DFT results

r2SCAN+rVV10 predicts that manganous thiocyanate (Mn(SCN)<sub>2</sub>) (C2/m) has an average electron effective mass of 1.90 m0. DFT-r2SCAN predicts that NaAgIrF<sub>6</sub> (P-31c) has an average electron effective mass of 14.00 m0.